O vacancy with added S near the amorphous Al₂O₃/amorphous InGa₃Zn₂O₈ interface, in the amorphous InGa₃Zn₂O₈, 0.3 Å away from interface 1; HISS (remark: one site in one model; shallow levels aren't counted; includes a wider rearrangement of the stack); energetically favored charge state with the Fermi level at the top of the valence band of amorphous InGa₃Zn₂O₈ 4 e; stable charge state at the CBM of amorphous InGa₃Zn₂O₈ 0.00 e
dissociation of adsorbed H₂ into 2 adsorbed H atoms on Al/Sc-terminated Al₃Sc(111); rev-vdW-DF2 (remark: not checked against measurements); reaction energy with each species adsorbed separately -0.59 eV
zircon-type HfSiO₄, germanium atom occupying a silicon lattice site; r²SCAN with HSE06 band edges; zero-phonon line for hole capture in charge state -2 5.63 eV; reorganisation energy λ for hole capture by a centre of charge -2 1.55 eV; average vibrational quantum for hole capture by a center of charge -2 65 meV; Huang–Rhys factor S (lower bound, hole capture, q = -2) 24.0; classical hole capture barrier from the configuration coordinate diagram (initial charge -2) 2.67 eV; luminescence band width at room temperature for capture of a hole by the defect with charge -2 0.81 eV
Mo(110) surface with a 1/2 ML (2×1) oxygen overlayer in threefold sites, surface Mo atom (bonded to O and 10 Mo, and to Zn of the adsorbate; 1.2 Å below the adsorbate-free surface's top heavy atom; one of 2 alike) beside reacted ZnEt2 (split into C2H5Zn (on Mo) and C2H5 (on Mo)), adsorbate coverage of 0.89 per nm²; RPBE ΔSCF on r²SCAN+rVV10 geometries (remark: its lab check passed, but had no case like this; other products may be lower); Mo 3d5/2 core-level binding energy (CLBE, Fermi-level reference, aligned to one measured peak) 227.88 eV; Mo 3d5/2 BE shift from the substrate signal -0.02 eV
CHCHCCHO* + O* → CHCHCCO* + OH* on Ru(101̄5); rev-vdW-DF2; stretched C-H bond length in the TS geometry (bond breaking) 1.46 Å; dTS(H-O), forming bond 1.32 Å; magnitude of the imaginary frequency at the transition state in the rigid-slab approximation 1684 cm⁻¹; q_Bader(ads) at the TS -1.95 e; ΔE_ZPE‡ for the forward reaction -0.20 eV
InGaZnO₄ quenched into the amorphous state at 3 K ps⁻¹, Zn atom (bonded to 4 O; 2.82 Å from the defect) at an O vacancy (charge 0; the missing O was bonded to 1 In, 1 Ga and 2 Zn; nearest metals Ga at 1.7 Å, Zn at 1.7 Å, In at 2.6 Å, Zn at 2.8 Å and Ga at 3.7 Å); LAK on r²SCAN geometries (remark: such values missed their lab check; a learned potential made the glass); QCC C_Q for Zn-67 34.8 MHz
5-atom ruthenium nucleus on clean TiN(111) (Ti-terminated), without surface reaction; r²SCAN+rVV10 (remark: this method missed its lab check; a much lower form may have been missed; a larger cell may hold a lower, longer shape; the program warned about an electronic state; the slab's magnetism may be an artefact; the heaped form may be barely stable, or a saddle); energy of the heaped or upright form less the flat-lying form 5.42 eV
clean Co(0001) single-crystal surface, ordered monolayer of the alkyne C6H10 (R-C≡CH → RCC* + ½ H2, R = butyl), packing density 5.44 molecules/nm², 2 per supercell; BEEF-vdW on rev-vdW-DF2 geometries (remark: this kind of calculation missed its lab check; such changes were mostly too negative); overlayer-induced change in work function ΔW -1.20 eV